First-principles data

According to LDA, a neutral vacancy on the I sublattice (V_I) (site 2 of 5) in monoclinic Cs2Hg3I8 (Cm) (26-atom simulation cell) has a net spin moment of the cell of 0.942 μB and a largest spin moment on one atom of 0.230 μB.
According to r²SCAN, the (10-10) surface of hexagonal MgCuP (P63mc) (10.2-Å-thick slab) has a mean distance to the nearest neighbour of 2.388 Å, a distance between the film's outermost nuclei of 8.893 Å and a shortest distance between two atoms of 2.196 Å.
At the HSE level, the (0001) surface of Sr3CoC3N3 (P63/m) (10.7 Å film) shows a surface energy of 0.64 J/m2.
At the GGA-PBEsol level, Cd substituting for Ca in Ca2MnPd3As4 (P-4m2) (1 in 8) (remark: doubtful) shows a net spin moment of the cell of 13.14 μB.
At the MACE-MPA-0 (machine-learned potential) level, a neutral vacancy on the N sublattice (V_N) in tetragonal Hf4ZrN4 (I4/m) (36-atom supercell, referenced to the pure elements) shows a formation energy of 3.68 eV.
According to GGA-PBEsol, hexagonal MoCo6Al (P-6m2) has a lattice constant a of 5.020 Å and a lattice constant c of 4.048 Å.
At the r²SCAN+SOC level, PtGaGe (F-43m) shows a density of states within about 0.2 eV of the Fermi level of 0.310 states/eV per atom and a mean Fermi velocity of 9.162 10⁵ m/s.
According to EV93, the (0001) surface of InSnI3 (R-3) (7.8 Å film) has an electron affinity of 2.37 eV.
According to HSE, Ti2NbNi3Cu3Al3 (Imm2) has a formation energy of -0.45 eV/atom.
According to rev-vdW-DF2, a Sc dopant on a Zr site (Sc_Zr) in 1T-ZrTe2 (1-in-9 replacement) has a density of states within about 0.4 eV of the Fermi level of 0.313 states/eV per atom.
According to HSE, the (100) surface of tetragonal ZrAu2 (I4/mmm) (8.9-Å-thick slab) has a computed band gap of 0.00 eV.
At the HSE level, a Te dopant on a Sb site (Te_Sb) in tetragonal NaMgSb (P4/nmm) (1-in-16 replacement) shows a computed widest gap near the Fermi level of 1.521 eV and a computed gap between filled and empty levels of 0.000 eV.
According to r²SCAN+rVV10, a neutral Br vacancy in RbMnVBr6 (P312) (27-atom cell, from the pure elements) (remark: doubtful: it includes the strain energy of another functional's geometry) has a formation energy of 1.48 eV.
At the LDA level, the (110) surface of NbMnCoGa (F-43m) (10.4 Å film) shows a computed band gap of 0.00 eV.
According to OFR2, tetragonal CoPtNi2 (I-4m2) has a density of states within about 0.4 eV of the Fermi level of 1.202 states/eV per atom, a spin polarisation near the Fermi level of -59.06 % and a largest spin moment on one atom of 1.856 μB.
At the GGA-PBEsol level, tetragonal CoPt2Al (P4/mmm) shows a density of states within about 0.4 eV of the Fermi level of 1.052 states/eV per atom, a spin polarisation near the Fermi level of -56.77 % and a largest spin moment on one atom of 1.525 μB.
According to r²SCAN+rVV10, the (010) surface of orthorhombic YCuO3 (Pbcm) (12.1-Å-thick slab) has a surface energy of 1.39 J/m2.
At the OFR2 level, hexagonal Hf2GeN (P63/mmc) shows a computed band gap of 0.00 eV.
According to PBEsol+DMFT, a neutral Cu interstitial in BaFeS2O8 (P-3) (36-atom cell) has a largest lasting moment of a d shell in the paramagnet of 3.889 μB and a largest instantaneous moment of a d shell of 3.905 μB.
According to LDA, the (110) surface of Fe2Pd3Au (P4/mmm) (5.8 Å film) has a work function of 4.99 eV.
At the HSE level, a (101) slab of Ta5W4Zn (roughly 13 Å in thickness, a {510} face of the cubic parent, outermost tantalum substituted with vanadium) shows a density of states within about 0.2 eV of the Fermi level of 0.504 states/eV per atom, a spin polarisation near the Fermi level of 10.37 % and a largest spin moment on one atom of 2.268 μB.
At the r²SCAN level, the (100) surface of RbMgAgTe2 (I-4m2) (13.4 Å film) (remark: doubtful: the cells may differ in a second way, such as a distortion that only some of them made, so their differences needn't come from the stated change) shows a surface energy of 0.34 J/m2.
According to r²SCAN+rVV10, the (110) surface of tetragonal FeCoNi3 (I4mm) (6.9-Å-thick slab) has a computed band gap of 0.00 eV.
At the r²SCAN level, monoclinic Sr2Nb2O7 (C2/m) shows a computed smallest direct gap of 4.707 eV. Experiment gives Sr2Nb2O7 ((110) layered perovskite, Cmc21) a band gap of 4.1 eV.